Calculated properties

r²SCAN + Boltzmann transport with a constant relaxation time predicts that ZrAs [Fm-3m] (r2SCAN structure) (remark: this method missed its lab check on Hall coefficients for a constant mean free path; the lattice has imaginary phonons at 295 K in one or more functionals) has an ordinary low-field Hall coefficient RH at 295 K (negative for electrons) of -2.24 ×10⁻¹⁰ m³/C. LAK + Boltzmann transport with a constant mean free path predicts that B2 RhMg (r²SCAN geometry) (remark: the same calculation in r2SCAN missed its lab check) has an ordinary low-field Hall coefficient RH at 295 K (negative for electrons) of 0.977 ×10⁻¹⁰ m³/C. LAK + Boltzmann transport with a constant relaxation time gives Ga7Rb [R-3m] (r²SCAN geometry) (remark: the same calculation in r2SCAN missed its lab check on Hall coefficients for a constant mean free path; a component's sign depends on the scattering that is assumed; so anisotropic that a polycrystal's value can lie far from the mean) an initial slope dρ_H/dB of the ordinary Hall resistivity for B ∥ a at 295 K (negative if electron-like) of -37.3 ×10⁻¹⁰ m³/C, a low-field ordinary RH (295 K, H ∥ c) of 33.6 ×10⁻¹⁰ m³/C and an ordinary ⟨RH⟩ (295 K, B → 0, orientation average) of -13.7 ×10⁻¹⁰ m³/C. HSE06 + Boltzmann transport with a constant relaxation time predicts that Rh2LiSi2 [P4/mbm] (r²SCAN geometry) (remark: the same calculation in r2SCAN missed its lab check on Hall coefficients for a constant mean free path; the mean Hall coefficient's sign depends on the scattering that is assumed) has an initial slope dρ_H/dB of the ordinary Hall resistivity for B ∥ a at 295 K (negative if electron-like) of 0.571 ×10⁻¹⁰ m³/C, a low-field ordinary RH (295 K, H ∥ c) of -6.69 ×10⁻¹⁰ m³/C and an ordinary ⟨RH⟩ (295 K, B → 0, orientation average) of -1.85 ×10⁻¹⁰ m³/C. r²SCAN + SOC + Boltzmann transport with a constant mean free path gives IrTaSi [Pnma] (relaxed using the r2SCAN functional, b the shortest axis and c the longest) (remark: the same calculation in r2SCAN missed its lab check; a component's sign depends on the scattering that is assumed) an initial slope dρ_H/dB of the ordinary Hall resistivity for B ∥ a at 295 K (negative if electron-like) of 3.06 ×10⁻¹⁰ m³/C, an ordinary RH (B ∥ b, B → 0, 295 K) of 3.82 ×10⁻¹⁰ m³/C, a low-field ordinary RH (295 K, H ∥ c) of -19.8 ×10⁻¹⁰ m³/C and an ordinary ⟨RH⟩ (295 K, B → 0, orientation average) of -4.30 ×10⁻¹⁰ m³/C. r²SCAN + SOC + Boltzmann transport with a constant relaxation time predicts that half-Heusler PbAuY (r²SCAN geometry) (remark: the same calculation in r2SCAN missed its lab check on Hall coefficients for a constant mean free path; its Fermi surface is small, so slight doping could change this greatly; it has a gap, or nearly one, in some functional, so may be no metal; the mean Hall coefficient's sign depends on the scattering that is assumed) has an ordinary low-field Hall coefficient RH at 295 K (negative for electrons) of 69.3 ×10⁻¹⁰ m³/C. HSE06 + Boltzmann transport with a constant relaxation time predicts that BaGe3 [P6_3/mmc] (r²SCAN geometry) (remark: the same calculation in r2SCAN missed its lab check on Hall coefficients for a constant mean free path; so anisotropic that a polycrystal's value can lie far from the mean) has an initial slope dρ_H/dB of the ordinary Hall resistivity for B ∥ a at 295 K (negative if electron-like) of -0.671 ×10⁻¹⁰ m³/C, a low-field ordinary RH (295 K, H ∥ c) of -23.8 ×10⁻¹⁰ m³/C and an ordinary ⟨RH⟩ (295 K, B → 0, orientation average) of -8.37 ×10⁻¹⁰ m³/C. HSE06 + Boltzmann transport with a constant relaxation time gives TaSnS2 [P6_3/mmc] (r²SCAN geometry) (remark: the same calculation in r2SCAN missed its lab check on Hall coefficients for a constant mean free path; may not be converged; so anisotropic that a polycrystal's value can lie far from the mean) an initial slope dρ_H/dB of the ordinary Hall resistivity for B ∥ a at 295 K (negative if electron-like) of 2.74 ×10⁻¹⁰ m³/C, a low-field ordinary RH (295 K, H ∥ c) of 0.399 ×10⁻¹⁰ m³/C and an ordinary ⟨RH⟩ (295 K, B → 0, orientation average) of 1.96 ×10⁻¹⁰ m³/C.